Calculated properties

## melt-quenched amorphous InGaZnO<sub>4</sub> (quench rate 270 K/ps), In atom (with a share of the trapped electrons; neighbours O at 2.16, 2.28, 2.37 and 2.57 Å; nearest metal Zn at 2.99 Å; 2.62 Å from the defect) at interstitial H (charge -1; as a hydroxyl; nearest metals In at 2.4 Å, In at 2.6 Å, Zn at 2.6 Å, Zn at 2.8 Å and Ga at 2.9 Å)
HSE06 on r²SCAN geometries results
remark: such values missed their lab check, which had only other elements; a learned potential made the glass; it may ionize in a larger cell; metals trap two of the electrons, and in HSE06 such forms are almost never as stable as charge +1; includes a lasting rearrangement of the glass
¹¹⁵In C_Q: -262 MHz
quadrupolar asymmetry: 0.69

## α-cristobalite SiO2(101) with 4.9 F per nm², then modified (added HF: 0.6 per nm²), recoil ejection of H from the surface, kick along the outward normal to the H atom, which has 1 H-O bond to the surface and is outermost, 1.63 nm² cell at 0 K, one trajectory after a recoil of 6.58 eV
r²SCAN molecular dynamics results
kinetic energy of the hydrogen atom's motion normal to the surface at 1.6 fs into the trajectory: 4.62 eV
kinetic energy of the hydrogen atom's motion normal to the surface at 3.65 fs into the trajectory: 2.01 eV
kinetic energy of the hydrogen atom's motion normal to the surface at 6.97 fs into the trajectory: 0.80 eV
kinetic energy of the hydrogen atom's motion normal to the surface at 11.71 fs into the trajectory: 0.40 eV
kinetic energy of the hydrogen atom's motion normal to the surface at 17.71 fs into the trajectory: 0.29 eV

## β-Si3N4 (P63/m), C on Si's site next to Ge on Si's site, net spin 1 μB at charge +1 and 0 μB at charge 0, in a metastable form at charge 0
hybrid DFT (HSE06) results
remark: such values missed their lab check
relaxation energy in charge state 0, from the equilibrium geometry of charge state +1: 1.54 eV

## gaseous Co(SiH3)(CO)3, name: tricarbonyl(silyl)cobalt
ωB97M-V//ωB97X-D3(BJ) results
remark: not checked against measurements; the double hybrid and the other functionals disagree
adiabatic electron affinity (rearranged anion): 2.07 eV
VDE (rearranged anion): 2.70 eV

## am-HfO<sub>2</sub> with a surface OH concentration of 6.7 per nm², O atom (in C6H17HfN2O; bonded to H and Hf; donating an H bond to O) of the adsorbed product of the step O-Hf(NEtMe)3* + H2O → O-Hf(NEtMe)2(OH)* + HNEtMe (earlier: Hf(NEtMe)4 binds at O-H and loses NEtMe as HNEtMe), coverage 0.84 × 10¹⁴ cm⁻²
r²SCAN on r²SCAN+rVV10 geometries results
remark: one small patch, and a learned potential made the glass; the product may have lower forms
ground-state QTAIM charge of O: -1.30 e
Bader atomic charge q(O) in the core-hole final state, hole charge counted: -0.78 e
Bader electron gain ΔN of the adsorbate in response to core ionization (overestimates the transferred charge): 0.17

## Ir(100) + 13.6 S/nm² (adsorbed on the bare surface), reaction H2S(g) → S(surface) + H2(g), cell area 1.18 nm²
r²SCAN+rVV10 results
remark: this method missed its lab check; a rebuilt layer, which a real surface needn't reach
integral reaction energy at this coverage, averaged from zero coverage: -1.24 eV

## non-crystalline In–Ga–Zn oxide with [In]:[Ga]:[Zn] = 1:2:1, Ga atom (bonded to 4 O at 1.81 to 1.91 Å), no defects, quench #5
r²SCAN with semicore states results
remark: such values missed their lab check; a learned potential made the glass
quadrupole interaction constant C_Q of the ⁷¹Ga nucleus: 13.2 MHz

## C on Si's site near the interface of SiO2 on Si(001) (model 3), 1.4 Å into the amorphous SiO2 from interface 2, at a site bonded to 4 O
HISS results
remark: one site in one model; shallow levels aren't counted
stable charge q for E<sub>V</sub> ≤ E<sub>F</sub> ≤ E<sub>C</sub> of Si: 0.00 e

## diamond cubic Si (Fd-3m), N–Bi defect pair (N<sub>i</sub>–Bi<sub>Si</sub>), lowest-energy structure taken separately for each charge
DD-r²SCAN results
ε(2+/+) − E<sub>v</sub>: 0.08 eV
pressure coefficient of the (+2/+1) transition level relative to the valence band maximum: -1 meV/GPa
rate of change with pressure of E<sub>C</sub> − E<sub>T</sub> for the (+2/+1) level: -16 meV/GPa

## N on O's site near the interface of amorphous HfO2 on amorphous In3GaZn2O8, 2.6 Å into the amorphous In3GaZn2O8 from interface 1
DFT (r2SCAN) results
remark: one site in one model; a metastable level in HSE06; the glass itself may hold the carrier; the same calculation in HSE06 missed its lab check
0/-1 CTL referenced to the VBM of amorphous In<sub>3</sub>GaZn<sub>2</sub>O<sub>8</sub>: 0.55 eV

## CH<sub>3</sub>CH(CH<sub>3</sub>)OH* → CH<sub>3</sub>CH(CH<sub>2</sub>)OH* + H* on EtCp-precovered Rh(111) (1.9 EtCp/nm²), A = 1.57 nm²
harmonic transition-state theory on r²SCAN+rVV10//rev-vdW-DF2 results
remark: the same calculation in rev-vdW-DF2 missed its lab check on clean surfaces' barriers; the slab's lower magnetic state isn't used; may be too fast, as any rise to the separated fragments isn't counted
log10 of the forward rate constant in s⁻¹ at 200 °C: 6.0
log10 of the forward rate constant in s⁻¹ at 300 °C: 7.1
log10 of the forward rate constant in s⁻¹ at 400 °C: 7.9

## hydroxylated β-Ga<sub>2</sub>O<sub>3</sub>(010) surface with 5.8 terminal and 5.8 bridging OH groups per nm², surface O atom (bonded to 2 Ga, and to Si of the adsorbate; 0.6 Å below the adsorbate-free surface's top heavy atom) beside the adsorbed product of the step O-H* + Si2Cl6 → O-Si(SiCl3)Cl2* + HCl (SiCl3 = trichlorosilyl), coverage 0.73 × 10¹⁴ cm⁻²
HSE06 ΔSCF on r²SCAN+rVV10 geometries results
remark: its lab check passed, but had no case like this; the product may have lower forms
BE(O 1s) relative to E<sub>vac</sub> of the surface prior to adsorption (single-line experimental calibration): 536.27 eV
oxygen 1s core-electron binding energy shift (ΔCEBE) from the same level in the substrate: 0.51 eV